Simulation summary

Formula  Method  Remark  Result
Σ79 (10 7 3)[-111] symmetric tilt grain boundary in bcc W  DFT (r2SCAN)  this method missed its lab check  grain boundary energy 2.728 J/m²; excess volume per area 0.32 Å
asymmetric Σ9 (111)/(-1-15) grain boundary in FCC Ir with tilt axis [1-10]  DFT (r2SCAN)  this method missed its lab check  grain boundary energy 1.493 J/m²; excess volume per area 0.27 Å
asymmetric 48.9° grain boundary (1 -4 0)/(-10 -2 7) (Σ51) in bcc Mo  DFT (r2SCAN)  not checked against measurements  grain boundary energy 2.24 J/m²
Σ77 (8-23)[11-2] symmetric tilt grain boundary in fcc Cu  DFT (PBEsol)  the same calculation in r2SCAN missed its lab check  grain boundary energy 0.846 J/m²
symmetric Σ83(119)[1-10] tilt boundary in fcc-Al  RPBE  the same calculation in r2SCAN missed its lab check  grain boundary energy 0.434 J/m²
(32-51) twin interface in Ru (hcp)  RPBE  the same calculation in r2SCAN missed its lab check  grain boundary energy 1.840 J/m²
Σ3 (110) twist grain boundary in fcc Rh  RPBE  the same calculation in r2SCAN missed its lab check  grain boundary energy 1.110 J/m²